With HISS, we obtain for W_Ga defect near the interface between amorphous HfO2 and the amorphous InGaZnO4 beneath it (z = 1.4 Å into amorphous InGaZnO4, with z = 0 at interface 1) (remark: one site in one model; shallow levels aren't counted; includes a wider rearrangement of the stack) a charge state stable throughout the band gap of amorphous InGaZnO4 of 3 e. With HISS, we obtain for a regular Si atom (as a self-trapping site) near the interface of amorphous SiO2 on amorphous InGaZnO4 (model 2) (6.1 Å into the amorphous SiO2 from interface 2, at a site bonded to 4 O) (remark: one site in one model; shallow levels aren't counted) a charge state stable throughout the band gap of amorphous InGaZnO4 of 0.00 e.